DFT results

## Si(001) with an overlayer of SiO$_2$, Si atom (bonded to 3 O at 1.60 to 1.61 Å and 1 Cl at 2.02 Å; bonded to the added Cl; 3.8 Å into the amorphous SiO2 from the interface) at an O dangling bond (backed by one Si) with Cl in place of the O (charge 0; 4.0 Å into the amorphous SiO2 from the interface) in a stack
r2SCAN ΔSCF on HSE06 geometries results
remark: atoms' shifts narrowly missed their lab check; one small model of the interface; the frozen core made Si's shifts 12% too large in test molecules
Si 2p core-level shift (CLS) referenced to the same atom in the defect-free cell: 0.37 eV

## HfO2/SiO2 on Si0.75Ge0.25(001) strained to Si, Si atom (bonded to 1 O at 1.65 Å and 3 Si at 2.38 to 2.50 Å; 1.3 Å from the defect's centre; 0.4 Å into the Si0.75Ge0.25 from the Si0.75Ge0.25/SiO2 interface at the channel's upper face) at an O vacancy (charge 0; at the Si0.75Ge0.25/SiO2 interface at the channel's upper face) in a stack
HSE06 ΔSCF results
remark: atoms' shifts narrowly missed their lab check; one small model of the interface; the alloy is an ordered stand-in; the frozen core made Si's shifts 12% too large in test molecules
Si 2p core-level shift (CLS) referenced to the same atom in the defect-free cell: -0.61 eV

## diamond cubic Si, Ga$_{\mathrm{Si}}$-S$_{\mathrm{Si}}$ complex, charge +1, atom: Si with 3 Si at 2.35 to 2.37 Å and 1 S at 2.36 Å, 2.4 Å from the defect
HSE06 ΔSCF on r2SCAN geometries results
remark: such values missed their lab check; one k-point can split like atoms by about 0.3 eV; the frozen core may make Si's shifts 10 to 20% too large
Si 2p binding energy shift with respect to the pristine bulk: 1.37 eV

## non-crystalline Al$_2$O$_3$ layer over a non-crystalline SiO$_2$ underlayer, Si atom (bonded to 3 O at 1.62 to 1.63 Å and 1 Si at 2.31 Å; 1.5 Å from the defect's centre; 1.0 Å into the amorphous SiO2 from the interface) at an O vacancy (charge 0; 1.7 Å into the amorphous SiO2 from the interface) in a stack
HSE06 ΔSCF results
remark: atoms' shifts narrowly missed their lab check; one small model of the interface; the frozen core made Si's shifts 12% too large in test molecules
ΔBE(Si 2p) vs. the interior mean of defect-free amorphous SiO$_2$: -1.20 eV